Task: estimate the HSE06 on r2SCAN+rVV10 geometries result for wurtzite Al0.75Sc0.25N alloyed with Gd at 8.33% of the cation sites (stress-free, one quasi-random Al32Sc12Gd4N48 cell, uniform polarization reversal through the layered hexagonal structure) (remark: not checked against measurements).
Answer: activation barrier for ferroelectric switching 138.4 meV per formula unit

Task: estimate the r2SCAN result for La–Al co-doped polar o-phase ZrO2 (Pca2_1) with La on 6.25% and Al on 6.25% of cation sites, compensated by vacancies on 3.12% of O sites (stress-free, one quasi-random Zr28La2Al2O62 cell, uniform polarization reversal with the polar and spacer layers swapping roles) (remark: not checked against measurements; the polar phase is strongly distorted; includes an atom's hop to another site).
Answer: activation barrier for ferroelectric switching 30.7 meV per formula unit, total energy change on polarization reversal with the dopant configuration frozen 26.9 meV per formula unit and c-axis spontaneous polarization, half the polarization change on switching 40.4 μC cm⁻²

Task: estimate the PBEsol result for polar orthorhombic (Pca21) ZrO2 with Lu on 3.12% of the cation sites and Nb on 3.12% of the cation sites (stress-free, one quasi-random Zr30LuNbO64 cell, lowest unconstrained path found for polarization reversal in 32 formula units) (remark: not checked against measurements).
Answer: activation barrier for ferroelectric switching 34.5 meV per formula unit

Task: estimate the r2SCAN result for wurtzite Al0.67Sc0.33N alloyed with La at 16.7% of the cation sites ((0001) film at -1% biaxial strain, one quasi-random Al24Sc16La8N48 cell, lowest unconstrained path found for polarization reversal in 48 formula units) (remark: not checked against measurements).
Answer: activation barrier for ferroelectric switching 33.4 meV per formula unit

Task: estimate the r2SCAN+rVV10 result for polar orthorhombic (Pca21) ZrO2 with Nb on 12.5% of the cation sites and compensating vacancies on 3.12% of the cation sites (stress-free, one quasi-random Zr27Nb4O64 cell, uniform polarization reversal with the polar and spacer layers swapping roles) (remark: not checked against measurements).
Answer: activation barrier for ferroelectric switching 42.8 meV per formula unit, total energy change on polarization reversal with the dopant configuration frozen 9.8 meV per formula unit and c-axis spontaneous polarization, half the polarization change on switching 56.0 μC cm⁻²

Q: What does PBEsol give for wurtzite AlN alloyed with Sc at 41.7% of the cation sites ((0001) film at -2% biaxial strain, one quasi-random Al28Sc20N48 cell, lowest unconstrained path found for polarization reversal in 48 formula units) (remark: not checked against measurements)?
A: The activation barrier for ferroelectric switching is 62.1 meV per formula unit.

Q: What does LDA give for wurtzite AlN alloyed with B at 8.33% of the cation sites ((0001) film at -3% biaxial strain, one quasi-random Al44B4N48 cell, lowest unconstrained path found for polarization reversal in 48 formula units) (remark: not checked against measurements)?
A: The activation barrier for ferroelectric switching is 98.4 meV per formula unit.

Task: estimate the r2SCAN+rVV10 result for wurtzite GaN with Sc on 41.7% of the cation sites, with the dopants confined to every second basal plane (stress-free, Ga28Sc20N48 cell, lowest unconstrained path found for polarization reversal in 48 formula units) (remark: not checked against measurements).
Answer: activation barrier for ferroelectric switching 76.0 meV per formula unit